HSE06 hybrid DFT gives the (010) surface of In2Ga2STe5 in Cm (8.3 Å film) a nearest-neighbor distance averaged over all atoms of 2.555 Å, a distance between the top and bottom atomic planes of the slab of 8.782 Å and a minimum nearest-neighbour distance of 2.390 Å.
r2SCAN meta-GGA predicts that the (110) surface of CaPtZn3 in Cmcm (10.3 Å film) has a nearest-neighbor distance averaged over all atoms of 2.582 Å, a distance between the top and bottom atomic planes of the slab of 8.284 Å and a minimum nearest-neighbour distance of 2.450 Å.
DFT (PBEsol) gives the AgCuZn₂(11-20) surface in #166 (4.1 Å thick film) a nearest-neighbor distance averaged over all atoms of 2.550 Å, a distance between the top and bottom atomic planes of the slab of 2.840 Å and a minimum nearest-neighbour distance of 2.336 Å.
DFT (PBEsol) gives the (101) surface of Co3Si in I4/mcm (4.0 Å film) a nearest-neighbor distance averaged over all atoms of 2.378 Å, a distance between the top and bottom atomic planes of the slab of 2.089 Å and a minimum nearest-neighbour distance of 2.376 Å.
r2SCAN meta-GGA gives the Pd₅Sn(100) surface in #12 (16.5 Å thick film) a nearest-neighbor distance averaged over all atoms of 2.736 Å, a distance between the top and bottom atomic planes of the slab of 15.04 Å and a minimum nearest-neighbour distance of 2.690 Å.
DFT (PBEsol) predicts that the Ga₃Bi(10-10) surface in #194 (5.7 Å thick film) has a nearest-neighbor distance averaged over all atoms of 2.899 Å, a distance between the top and bottom atomic planes of the slab of 3.724 Å and a minimum nearest-neighbour distance of 2.865 Å.
r2SCAN meta-GGA gives the Hg₂Zn₂S₃Te(11-20) surface in #156 (10.1 Å thick film) a nearest-neighbor distance averaged over all atoms of 2.411 Å, a distance between the top and bottom atomic planes of the slab of 9.707 Å and a minimum nearest-neighbour distance of 2.252 Å.
r2SCAN meta-GGA predicts that the Pd₆Au₂Ag(001) surface in #12 (7.9 Å thick film) has a nearest-neighbor distance averaged over all atoms of 2.705 Å, a distance between the top and bottom atomic planes of the slab of 6.860 Å and a minimum nearest-neighbour distance of 2.685 Å.
r2SCAN meta-GGA predicts that the (100) surface of TiSiC2 in P-4m2 (4.8 Å film) has a nearest-neighbor distance averaged over all atoms of 1.882 Å, a distance between the top and bottom atomic planes of the slab of 3.289 Å and a minimum nearest-neighbour distance of 1.804 Å.
r2SCAN meta-GGA gives the (100) surface of La2ScTe2S2 in I4/mmm (11.9 Å film) a nearest-neighbor distance averaged over all atoms of 2.745 Å, a distance between the top and bottom atomic planes of the slab of 10.06 Å and a minimum nearest-neighbour distance of 2.396 Å.
r2SCAN meta-GGA predicts that the MnPt₃Cu(001) surface in #63 (3.9 Å thick film) (remark: not the ground state) has a nearest-neighbor distance averaged over all atoms of 2.580 Å, a distance between the top and bottom atomic planes of the slab of 2.410 Å and a minimum nearest-neighbour distance of 2.540 Å.
r2SCAN meta-GGA gives the MoRuGe₄(100) surface in #11 (18.9 Å thick film) a nearest-neighbor distance averaged over all atoms of 2.556 Å, a distance between the top and bottom atomic planes of the slab of 17.92 Å and a minimum nearest-neighbour distance of 2.494 Å.
r2SCAN meta-GGA gives the Zr₂Co₂Al(100) surface in #127 (10.3 Å thick film) a nearest-neighbor distance averaged over all atoms of 2.546 Å, a distance between the top and bottom atomic planes of the slab of 9.200 Å and a minimum nearest-neighbour distance of 2.459 Å.
r2SCAN meta-GGA gives the TiPtAu(110) surface in #107 (7.1 Å thick film) a nearest-neighbor distance averaged over all atoms of 2.635 Å, a distance between the top and bottom atomic planes of the slab of 4.904 Å and a minimum nearest-neighbour distance of 2.544 Å.
HSE06+D3 gives a sheet of NaAlP2Se6 in C2 (2 layers) a nearest-neighbor distance averaged over all atoms of 2.311 Å, a thickness between the outermost atoms of 10.41 Å and an average spacing between adjacent layers of 6.979 Å.
r2SCAN meta-GGA gives the (11-20) surface of YScPd2Ga2 in P-3m1 (6.6 Å film) a nearest-neighbor distance averaged over all atoms of 2.657 Å, a distance between the top and bottom atomic planes of the slab of 4.575 Å and a minimum nearest-neighbour distance of 2.525 Å.
r2SCAN meta-GGA predicts that the ScHfAu₄(110) surface in #123 (7.5 Å thick film) has a nearest-neighbor distance averaged over all atoms of 2.849 Å, a distance between the top and bottom atomic planes of the slab of 5.091 Å and a minimum nearest-neighbour distance of 2.790 Å.
r2SCAN meta-GGA predicts that the MoNiB₂(110) surface in #11 (11.6 Å thick film) has a nearest-neighbor distance averaged over all atoms of 1.944 Å, a distance between the top and bottom atomic planes of the slab of 10.95 Å and a minimum nearest-neighbour distance of 1.702 Å.
r2SCAN meta-GGA gives the (10-10) surface of VCu2 in P6/mmm (17.9 Å film) a nearest-neighbor distance averaged over all atoms of 2.397 Å, a distance between the top and bottom atomic planes of the slab of 16.77 Å and a minimum nearest-neighbour distance of 2.395 Å.
DFT (PBEsol) gives the InGa₄Bi(11-20) surface in #191 (4.7 Å thick film) a nearest-neighbor distance averaged over all atoms of 2.836 Å, a distance between the top and bottom atomic planes of the slab of 2.931 Å and a minimum nearest-neighbour distance of 2.651 Å.
r2SCAN meta-GGA predicts that the AuSn₄(110) surface in #88 (6.6 Å thick film) has a nearest-neighbor distance averaged over all atoms of 2.842 Å, a distance between the top and bottom atomic planes of the slab of 5.291 Å and a minimum nearest-neighbour distance of 2.783 Å.
HSE06 hybrid DFT gives the (11-20) surface of CdInSbSe in R3m (11.2 Å film) a nearest-neighbor distance averaged over all atoms of 2.680 Å, a distance between the top and bottom atomic planes of the slab of 9.873 Å and a minimum nearest-neighbour distance of 2.589 Å.
DFT (PBEsol) predicts that the RuCo₂GeSi₂(110) surface in #99 (6.1 Å thick film) has a nearest-neighbor distance averaged over all atoms of 2.376 Å, a distance between the top and bottom atomic planes of the slab of 4.652 Å and a minimum nearest-neighbour distance of 2.259 Å.
HSE06 hybrid DFT predicts that the CsCuS(100) surface in #63 (7.9 Å thick film) has a nearest-neighbor distance averaged over all atoms of 2.532 Å, a distance between the top and bottom atomic planes of the slab of 5.569 Å and a minimum nearest-neighbour distance of 2.158 Å.